Simulation summary

freestanding (111)-oriented monoclinic Hf0.5Zr0.5O2 (P21/c) thin film with a thickness of 6 cation layers, Hf and Zr in alternate planes, bare, doped with 1 Ti for Hf per 49 Å² cell, dopants in the middle layers
functional: one-shot HSE06 on r2SCAN+rVV10 orbitals and geometries
remark: not checked against measurements
solution energy E_sol referenced to rutile-phase TiO2 and monoclinic HfO2: 0.387 eV per Ti

gas-phase dissociation GeCl3(NMe2)⁺ → GeCl3 + NMe2⁺ (rearranged)
functional: ωB97M-V//ωB97X-D3(BJ)
remark: not checked against measurements
dissociation energy (T = 0 K): 0.34 eV

AlN(10-10) with 1 ML NH2 atop surface Al and 1 ML H atop surface N (one per site), band of the Al-N stretch of NH2 bonded to Al (one mode per cell) at the reacting site after the step N-H* + Hf(NEtMe)4 → N-Hf(NEtMe)3* + HNEtMe, lateral cell size 0.9 nm²
functional: r2SCAN+rVV10
remark: noisy force constants; the product may have lower forms
k∥ (Cartesian, interatomic, along the bond): 15.8 eV/Å²

Si2H6 on the Si-terminated (110) surface of Mo3Si precovered with 7.4 Br/nm², simulation cell of 1.35 nm² in the surface plane
functional: RPBE//rev-vdW-DF2
remark: the same calculation in rev-vdW-DF2 missed its lab check on clean surfaces; an adsorbate has partly split; it binds differently on the clean surface
adsorption energy relative to that on the clean surface (positive = destabilized): 1.00 eV

vitreous Ta2O5, reaction Ta-O + H2S → Ta-SH + H-O of one molecule with one Ta-O bond, transition state at one 2.01 Å bond chosen for its low TS energy, attacked Ta coordinated by 5 O, leaving O by 3 Ta at 100° and 141° to that bond
functional: r2SCAN+rVV10
remark: a learned potential made the glass; the attacked bond doesn't fully break; the product is barely a minimum
net charge on the attacked Ta by Bader partitioning: 2.85 e
partial charge (Bader) on the leaving O: -1.30 e
Bader charge of the sulfur from the molecule: -0.36 e
AIM charge on the hydrogen atom being transferred: 0.50 e

monolayer of MoS2, then modified (S replaced by Cl: 1.4 per nm²), recoil ejection of MoCl from the surface, kick along the outward normal to the group MoCl as a whole with ligands that it shared with its neighbours, which has 5 Mo-S and 2 Cl-Mo bonds to the surface and whose Mo lies 1.77 Å below the highest atom, 1.40 nm² cell at 0 K
functional: r²SCAN
average Bader charge on the bonded S neighbours prior to recoil: -0.56 e

baddeleyite-type hafnium dioxide, silicon–niobium defect pair (Si_Hf–Nb_Hf), charge -2, spin 1/2, about C1 symmetry, nucleus: Nb with 7 O at 2.09 to 2.30 Å, part of the defect and with the most spin
functional: DD-PBE0 on HSE06 geometries
remark: transition-metal guests' couplings missed their lab check; may be spin-contaminated; the orbital term is left out, and may be large
anisotropic hyperfine constant b of ⁹³Nb (A∥ = a + 2b): 56.2 MHz

niobium metal (Im-3m), Au solute substituting for Nb at the edge dislocation with Burgers vector 1/2⟨111⟩, slip vector 1/2⟨111⟩ on (110), line sense along ⟨112⟩, one defect per 8.0 Å of dislocation length
functional: r2SCAN on PBEsol geometries
remark: this method missed its lab check in other metals; only the best place tried, as it's hardly bound or is repelled
dislocation binding energy Eb (Eb > 0 means attraction): 0.00 eV

α-quartz silicon dioxide, lithium–carbon defect pair (Li_i–C_O), charge 0, spin 1/2, about C1 symmetry, nucleus: Si with 3 O at 1.61 to 1.62 Å and 1 C at 1.83 Å, 1.83 Å from the atom with the most spin
functional: HSE
Voronoi atomic spin population ρ: 0.014 electrons
net s-electron spin within the atom's projector augmented-wave sphere: -0.005 electrons
p contribution to the site's PAW-sphere spin magnetisation: -0.005 electrons
integrated d spin density inside the atomic PAW sphere: 0.007 electrons

an O vacancy with added 2 H near the interface of amorphous SiO2 on amorphous InGaZnO4 (model 2), 5.7 Å into the amorphous SiO2 from interface 2
functional: r²SCAN
remark: one site in one model; includes a wider rearrangement of the stack; the passivant doesn't stay bonded at the defect; an unsure charge correction; its depth differs with its charge; not checked against measurements
binding energy of 2 H relative to free atoms (positive = bound), with the Fermi level at the valence band maximum of amorphous InGaZnO4: 6.87 eV
binding energy of 2 H relative to free atoms (positive = bound), with the Fermi level at midgap of amorphous InGaZnO4: 5.36 eV

CH3OH* → CH3O* + H* on Rh(111) with 2.5 Me-amd per nm², 1.57 nm² cell, Me-amd: N,N'-dimethylacetamidinate
functional: optB88-vdW//rev-vdW-DF2
remark: the same calculation in rev-vdW-DF2 missed its lab check on clean surfaces' barriers
forward activation barrier from the adsorbed reactant: 0.81 eV
reverse activation barrier from the separately adsorbed products: 0.76 eV

gallium zinc oxide (amorphous, 1 Ga per 1 Zn), O atom (bonded to 1 Ga and 2 Zn; 3.71 Å from the defect) at interstitial H (charge -1; as H on metal; nearest metals Zn at 1.7 Å, Zn at 1.7 Å, Zn at 3.2 Å, Ga at 3.3 Å and Ga at 3.3 Å)
functional: r²SCAN
remark: such values missed their lab check; a learned potential made the glass; usually not the lowest form at this charge
¹⁷O quadrupolar coupling constant C_Q: 5.70 MHz
quadrupolar asymmetry: 0.57

acetylacetone (enol) adsorbed on bare diamond(100), with symmetric dimers (2×1), coverage 0.99 per nm², reacted: split into C5H7O2 (on C) and H (on C), 1 O-H bond opened and 1 C-O bond formed
functional: r2SCAN+rVV10
remark: this method missed its lab check; other products may be lower
reactive adsorption energy relative to the gas-phase molecule (negative = exothermic): -6.08 eV

gas-phase reaction Hf(CH3O)3Cp + SiH3NHSiH3 → Hf(N(SiH3)2)(CH3O)2Cp + CH3OH, second reactant: a molecular model of an imide bridge; surface modeled: silicon nitride
functional: transition-state theory with Eckart tunneling on PBE0-D3(BJ)//ωB97X-D3(BJ)
remark: not checked against measurements
log₁₀ of the second-order rate constant (cm³ molecule⁻¹ s⁻¹) in the infinite-pressure limit at 100 °C: -19.8
log₁₀ of the second-order rate constant (cm³ molecule⁻¹ s⁻¹) in the infinite-pressure limit at 200 °C: -19.0
log₁₀ of the second-order rate constant (cm³ molecule⁻¹ s⁻¹) in the infinite-pressure limit at 300 °C: -18.5
log₁₀ of the second-order rate constant (cm³ molecule⁻¹ s⁻¹) in the infinite-pressure limit at 400 °C: -18.1

diffusion of the pair of substitutional Sb and a vacancy on Si sites along the (110) twin boundary in MnP-type NiSi
functional: r²SCAN
remark: not checked against measurements
energy barrier to migration along [001]: 2.22 eV
energy barrier to migration along [1-10]: 2.22 eV
migration barrier along the easiest direction, referenced to bulk: 0.74 eV
migration barrier in the easiest direction minus the bulk's, plus the segregation energy: -0.15 eV

amorphous phase of In-Ga-Zn-O with 1:3:2 cation stoichiometry, In atom (bonded to 6 O; 3.98 Å from the defect) at an O vacancy (charge +2; the missing O was bonded to 1 In and 2 Ga; nearest metals In at 2.2 Å, Ga at 2.4 Å, Ga at 2.8 Å, Ga at 2.9 Å and Zn at 3.0 Å)
functional: r²SCAN
remark: not checked against measurements; a learned potential made the glass; without the cell's charged background, about 0.2 eV higher per unit of positive charge; with the core hole its sign may differ
In 1s binding energy shift in the initial-state approximation, relative to the In mean in the pristine film: 0.41 eV
change in the atom's initial-state In 1s binding energy on introducing the defect: 0.17 eV

β-trisilicon tetranitride, sodium in an interstitial position, q = +1
functional: PBEsol (partly with r2SCAN force constants) + T-matrix
remark: not checked against measurements; the defect's scattering is probably a little low; a charged defect's resonance can depend on the cell's size; this method makes the pure crystal's conductivity far too high; rough, as an atom is too loosely held to be harmonic
first (lowest) phonon-scattering resonance frequency, from phase shifts, whether sharp or broad: 0.76 THz

m-zirconium oxide, niobium–hafnium defect pair (Nb_Zr–Hf_Zr), charge +1, atom: Nb with 7 O at 1.92 to 2.28 Å, part of the defect
functional: r²SCAN
ground-state q_Bader(Nb): 2.83 e

Si(100)-(2×1), with one OH and one H on each dimer, and every OH on the same side of the row, band of the Si-O stretch of OH bonded to Si (2 modes per cell) at the reacting site before the step O-H* + O-MoO2Cl* → (O)2MoO2* + HCl (earlier: MoO2Cl2 binds at O-H and loses Cl as HCl), 1.2 nm² cell
functional: r2SCAN+rVV10
harmonic vibrational frequency of the band's lowest mode: 809 cm^-1
ω_harm (highest mode of the band): 836 cm^-1

Pd5 cluster on Ir(111), most stable structure located, not reacted with the substrate
functional: GGA-PBEsol
remark: the same calculation in r2SCAN+rVV10 missed its lab check
energy per atom to break the cluster up completely into isolated adatoms on the surface: 0.31 eV
binding energy of one atom to the rest of the adsorbed cluster, relative to an isolated adatom (positive if bound): 0.51 eV
E/atom above the bulk metal: 0.17 eV
average binding energy per atom of the supported cluster, free-atom reference (positive = bound): 4.28 eV
ΔE of fission into supported clusters of size 3 and 2: 0.71 eV

extra H atom placed interstitially in amorphous In-Ga-Sn-Zn oxide with In:Ga:Sn:Zn = 2:1:1:2, N = 145 atoms, sample 4, EF − E_CBM = 0, with respect to ½H2
functional: HISS
remark: a learned potential made the glass; not checked against measurements
defect formation energy at the lowest-energy site, q = +1: -0.99 eV
defect formation energy at the lowest-energy site (q = -1, only the hydride counted for q = -1): 0.29 eV
most-stable-site formation energy (charge -1, OH plus two adjacent trapped electrons): -0.20 eV

amorphous In-Ga oxide (In:Ga = 2:1), Ga atom (neighbours O at 1.83, 1.85 and 1.90 Å; H at 1.57 Å; nearest metal Ga at 3.04 Å; 1.57 Å from the defect) at an O vacancy holding one H (charge -1; as H on metal; the missing O was bonded to 2 In and 2 Ga; nearest metals In at 1.9 Å, Ga at 1.9 Å, Ga at 2.1 Å, In at 2.6 Å and Ga at 3.5 Å)
functional: LAK on r2SCAN geometries
remark: such values missed their lab check; a learned potential made the glass; metals trap two of the electrons, and in HSE06 such forms are almost never as stable as charge +1; the sign means little, as η is near 1
⁷¹Ga NMR quadrupolar coupling parameter C_Q: 11.1 MHz
quadrupolar asymmetry: 0.98

zirconium trialuminide (I4/mmm), Al3Zr-type structure
functional: r²SCAN
q_Bader(Al), site coordinated by 8 Al + 4 Zr, lower of its 2 distinct values: -0.33 e
Bader charge of Al on the site beside 8 Al and 4 Zr, the higher of its 2 distinct values: -0.23 e
Bader charge of Al on the site beside 4 Zr and 8 Al: -0.25 e
Zr Bader charge in its ZrAl_12 coordination unit: 0.81 e

the reaction SiH2I2* → SiH2I* + I* on Si-terminated tetragonal WSi2(112) precovered with 5.6 I per nm², 1.24 nm² cell
functional: harmonic transition-state theory on RPBE//rev-vdW-DF2
remark: the surface itself rearranges; the layer rearranges into a higher form than its reference, and a lower one may exist; an adsorbed state may be short-lived; the layer has a lower arrangement that the search missed; may include a further rebuilding of the surface
log10 of the site-normalized backward rate constant in s⁻¹ at unit coverages, 300 °C: 5.6